Simulation summary

formula, symmetry, system, method, remark, result
"m-phase HfO2 (P21/c), P dopant at 12.5% of cation sites, compensating cation vacancies at 3.12% of cation sites", -, "relaxed lattice parameters and positions (zero stress), one Hf27P4O64 SQS, no configurational averaging", PBEsol, not checked against measurements, mean optical permittivity 4.61
a-HfSiO4, -, "reaction Si-O + H2O → Si-OH + H-O of one molecule with one Si-O bond, attack on Si bonded to 4 O, cleaving one typical 1.62 Å bond to O that bridges 2 Si at 133°", transition-state theory on r2SCAN+rVV10, not checked against measurements; a learned potential made the glass; may be several orders of magnitude too high; the search is unsure in glasses with a metal; no tunnelling or back reaction, "log10 of the rate constant in s⁻¹ (once the molecule is beside the bond, 25 °C) -17.1; log10 of the rate per bond in s⁻¹ (in equilibrium with the gas at 1 bar, 25 °C) -17.9"
amorphous InGaZnO4 bearing 6.9 OH groups per square nanometer, -, "Ga atom (bonded to 3 C, and to O of the surface) of intact adsorbed GaEt3, θ = 0.86 nm⁻²", r2SCAN ΔSCF on r2SCAN+rVV10 geometries, "its lab check passed, but had no case like this; one small patch, and a learned potential made the glass; the surface is metastable, as it has a lower form", core-level Ga 2p3/2 binding-energy shift (relative to the substrate's own line) -0.91 eV; initial-state part of the Ga 2p3/2 shift (relative to the substrate's own line) -0.81 eV; final-state (screening) part of the Ga 2p3/2 shift (relative to the substrate's own line) -0.10 eV
one Hf atom on a free-standing trigonal-prismatic (1H) WS2 monolayer lacking one S atom in the upper face and the S atom directly beneath it, -, -, RPBE on r2SCAN+rVV10 geometries, the same calculation in r2SCAN+rVV10 missed its lab check, "binding energy (at its deepest site, against the free atom, positive if bound) 4.72 eV; energy relative to the free atom (at the transition state for passing through) 0.78 eV; energy relative to an adatom on the pristine sheet (at its deepest site) -3.39 eV; energy relative to an adatom on the pristine sheet (at the transition state for passing through) 2.11 eV"
thermal atomic layer deposition of NbSi2 from NbCl5 followed by SiH3Cl on the Si-terminated NbSi2(10-12) surface, -, "doses: 10 Pa for 2 s then 100 Pa for 10 s, with 5 s purges", a mean-field microkinetic model on r2SCAN+rVV10//rev-vdW-DF2 (worse than guessing on published processes), "this model missed its lab check; some by-products' volatility is assumed; saturation is unsure, as dense layers rebuild the surface; no growth of NbSi2, with solid Nb3Cl8 favoured; that may be false, as this functional puts deposition too far uphill", net Nb growth per cycle (100 °C) 0.00 atoms/nm²; net Si growth per cycle (100 °C) 0.00 atoms/nm²
single Hf atom on free-standing graphene with a six-atom vacancy (one ring removed) whose 6 edge atoms are substituted by O, -, at the relaxed adatom position, r2SCAN+rVV10, -, Bader charge of Hf 1.02 e; shortest Hf-O distance 2.45 Å
aqueous-phase ligand substitution step [Pt(H2O)4]²⁺ + NH2OH ⇄ [Pt(NH2OH)(H2O)3]²⁺ + H2O, -, "ligand, in any protonation state: hydroxylamine", ωB97M-V/C-PCM//B3LYP-D4 with no outer waters, the same calculation in ωB97M-V/SMD missed its lab check, log10 of the binding constant at 25 °C 14.7
SnO2 (P42/mnm) with S on 3.12% of the O sites (1.7×10²¹ cm⁻³), -, "periodic array of neutral dopants, at the undoped r2SCAN lattice, site symmetry m, no spin-orbit coupling", LAK on r2SCAN geometries, "not checked against measurements; another form is close in energy, and other methods may prefer it; the valence band edge is ill-defined", computed mean energy of the S p level in the gap (above the valence band edge) 0.31 eV; computed bottom of the S p level in the gap (above the valence band edge) 0.28 eV; computed top of the S p level in the gap (above the valence band edge) 0.36 eV; filling of the S p level in the gap 100 %; share on S of the S p level in the gap 45 %
clean W(110), -, "reaction [C4H10O3Si]H* + MoCl5 → [C4H10O3Si]MoCl4* + HCl at a full inhibitor layer of butyltrihydroxysilane (bound by Si(nBu)(OH)3 → SiC4H11O3* + ½ H2; 5.4 per nm²), A = 1.48 nm² per cell", r2SCAN+rVV10, "not checked against measurements; from a constrained structure, not a true saddle", transition-state energy (relative to the separated reactants) 0.47 eV
amorphous SiO2 surface bearing 4.1 OH groups per nm², -, "reaction O-H* + HfCpCl3 → O-HfCl3* + CpH (HfCpCl3 = trichloro(cyclopentadienyl)hafnium) at a full inhibitor layer of bis(dimethylamino)dimethylsilane (bound by SiMe2(NMe2)2 + H* → SiC4H12N* + C2H7N; 2.1 per nm²), A = 1.45 nm² per cell", r2SCAN+rVV10, not checked against measurements; one patch of a glass that a learned potential made; the separated products may be too high; the slab has a lower form, reaction energy (from the separated reactants to the separated products) 0.56 eV
gas-phase dissociative ionization e⁻ + TiCl3(OtBu) → TiCl3 + OtBu⁺ (rearranged) + 2 e⁻, -, -, ωB97M-V//ωB97X-D3(BJ), not checked against measurements, thermochemical threshold energy at 0 K 9.85 eV
polar orthorhombic (Pca21) Hf0.5Zr0.5O2 with Ge on 9.38% of the cation sites, -, "stress-free, one quasi-random Zr15Hf14Ge3O64 cell, uniform polarization reversal with the polar and spacer layers swapping roles", r2SCAN+rVV10, -, mean travel of the anions relative to the cations 0.420 Å; effective charge of an anion over its travel -1.93 e
wurtzite BeO, P63mc, "vacancy of O, charge -2, atom: Be with 3 O at 1.72 to 2.24 Å and 3 Be at 2.03 to 2.23 Å, 1.2 Å from the defect", r2SCAN, leaves out electrons in basins with no nucleus, Bader charge of Be (ground state) 1.59 e; change in the Bader charge of Be (from the perfect crystal) -0.13 e
gas-phase reaction ZnMe(Me-amd) → Zn(Me-amd) + Me, -, "Me-amd: N,N'-dimethylacetamidinato", a collision-limit estimate on ωB97M-V//PBE0-D3(BJ), not checked against measurements, log10 of an upper bound on the high-pressure rate constant in s⁻¹ (200 °C) -16.7; log10 of an upper bound on the high-pressure rate constant in s⁻¹ (300 °C) -10.7; log10 of an upper bound on the high-pressure rate constant in s⁻¹ (400 °C) -6.4
"bare Cu(111) versus methylated amorphous SiO2 (a model of SiOCH), with 2.8 Si-CH3 and 1.4 OH per nm²", -, "initial uptake of bis(ethylcyclopentadienyl)ruthenium after the inhibitor pivalic acid (100 Pa; a full layer wherever it stays), precursor at 10 Pa", transition-state theory on r2SCAN+rVV10 (no better than guessing on published processes), "this method missed its lab check on sticking probabilities; first steps on ideal surfaces, not a film's selectivity; one patch of a glass that a learned potential made; the slab may have a lower form; this approach missed its lab check on selectivity; uptake on Cu(111) is rough; uptake on SiOCH may be too high", log10 of the uptake rate on Cu(111) over that on SiOCH (250 °C) 0.8; log10 of the uptake rate on Cu(111) over that on SiOCH (350 °C) 3.9
the gas-phase reaction SnMe3(NiPr2) → SnMe3(NHiPr) + propene, -, -, ωB97M-V//PBE0-D3(BJ), not checked against measurements, reaction enthalpy at 298 K 62.9 kJ/mol; Gibbs energy of reaction at 298 K and 1 bar 5 kJ/mol; Gibbs energy of reaction at 500 K and 1 bar -34 kJ/mol; Gibbs energy of reaction at 700 K and 1 bar -72 kJ/mol
an adatom of N on free-standing monolayer 1T-SnS2, -, -, HSE06, the defect holds the carrier little better than the perfect sheet does; the same atoms are lower as another defect; such values missed their lab check, transition level above valence band (+2/+1) 0.25 eV; transition level below conduction band (+2/+1) 2.27 eV; transition level relative to the vacuum level (+2/+1) -7.19 eV
non-crystalline In-Ga oxide of metal composition In:Ga = 1:5, -, "Ga atom (bonded to 5 O; 3.75 Å from the defect) at interstitial H (charge -1; as a hydroxyl; nearest metals Ga at 2.5 Å, Ga at 2.5 Å, Ga at 2.7 Å, Ga at 3.0 Å and Ga at 3.1 Å)", HSE06 on r2SCAN geometries, "such values missed their lab check; a learned potential made the glass; metals trap two of the electrons, and in HSE06 such forms are almost never as stable as charge +1; includes a lasting rearrangement of the glass", quadrupole coupling C_Q of ⁷¹Ga -8.6 MHz
the reaction BH3* → BH2* + H* on Ru(0001) precovered with 11.8 F per nm², -, 1.02 nm² cell, harmonic transition-state theory on optB88-vdW//rev-vdW-DF2, "the same calculation in rev-vdW-DF2 missed its lab check on clean surfaces' barriers; the barrier may be too high, as the path starts above the reactants' lowest state", "log10 of the forward rate constant in s⁻¹ (200 °C) 2.5; log10 of the forward rate constant in s⁻¹ (300 °C) 4.5; log10 of the forward rate constant in s⁻¹ (400 °C) 5.9; log10 of the backward rate constant in s⁻¹ (300 °C, per site at unit coverages) 8.0"
silicon (Si), -, "Ge-B pair (Ge_{Si}–B_{Si}), charge -1, C3v symmetry, local vibrational mode: the highest of 2, 2-fold degenerate", HSE06 at r2SCAN's lattice, -, "harmonic wavenumber (64-site cell, one k-point) 642 cm-1"
β-Si3N4(0001) with a mixed termination of 6.0 NH2 nm⁻² and 6.0 NH nm⁻², -, "etch step (*N)2(*NH)Ge(NH2) + HF(g) + H2O(g) → (*N)2(*NH)GeF + H2O(g) + NH3(g) (HF replacing NH2, with H2O as the proton's relay; Ge in place of the reacting Si atom), simulation cell of 1.50 nm²", transition-state theory on rev-vdW-DF2//r2SCAN+rVV10, r2SCAN+rVV10 missed its lab check on barriers, "log10 of the rate constant of crossing the barrier in s⁻¹ (from the adsorbed state, 25 °C) -1.4; log10 of the rate constant of crossing the barrier in s⁻¹ (from the adsorbed state, 250 °C) 4.4; log10 of the rate constant of crossing the barrier in s⁻¹ (from the adsorbed state, 600 °C) 7.5"
gas-phase dissociative electron attachment e⁻ + Ru(C6H6)(chd) → Ru(C6H6)⁻ + chd, -, "chd: 1,3-cyclohexadiene", r2SCAN-D4//ωB97X-D3(BJ), not checked against measurements, thermochemical threshold energy at 0 K 3.03 eV
anatase TiO2, -, "(001) film at -2% biaxial strain, space group I41/amd, the ideal anatase cell's axes a ≤ b", PBEsol on r2SCAN+rVV10 geometries, not checked against measurements, mean Born effective charge of Ti along a 6.56 e; mean Born effective charge of Ti along b 6.56 e; mean Born effective charge of Ti along c 5.57 e; mean Born effective charge of O along a -3.28 e; mean Born effective charge of O along b -3.28 e; mean Born effective charge of O along c -2.78 e
*CH3C(C)(CH2)NH2 → *CH3C(C)CH2 + *NH2 on β-Mo2N(001) (Mo/N-terminated), -, -, RPBE//rev-vdW-DF2, -, activation barrier from the adsorbed reactant 0.98 eV